pristine NiSi(010) in the Pnma setting with b as the smallest lattice parameter, surface Si atom (bonded to 4 Ni and Si, and to I of the adsorbate; level with the adsorbate-free surface's top heavy atom) beside intact adsorbed SiI4, adsorbed at a surface density of 0.89 × 10¹⁴ per cm² by r²SCAN+rVV10 (remark: the thin slab distorts; the surface is metastable, as it has a lower form; partly dissociated, with a bond stretched by over 18%; at best metastable, as a reacted form is lower) => shortest Si–Ni bond length 2.25 Å, largest bond length d(Si–Ni) 2.42 Å, bonded Si–Si distance 2.43 Å, bond length between surface Si and adsorbate I 2.72 Å